Within r2SCAN+rVV10, a Cl atom (bonded to 3 Y of the surface) of reacted MoO2Cl2 (split into ClMoO2 (on O and Y) and Cl (on Y)) on fluorinated (111)-oriented bixbyite Y2O3 surface with 3.1 μ-F per nm² (0.52 nm⁻² coverage) (remark: other products may be lower) is found to have a d_min(Cl_ads–Y_surf) of 2.90 Å, a longest Cl–Y(surf) bond length of 2.97 Å and a z − z(top heavy atom of the adsorbate-free surface) of 0.5 Å.